Computed values

compound, symmetry, case, method, remark, result
Ga₄N₃As, No. 8, -, HSEsol, -, electronic density of states near the Fermi level (within about 0.2 eV) 0.041 states/eV per atom
T′-phase La₂CuO₄, -, "K dopant on a La site, on 1 of 10 sublattice sites", HSE06, doubtful: it includes the strain energy of another functional's geometry, substitution energy E_sub 10.03 eV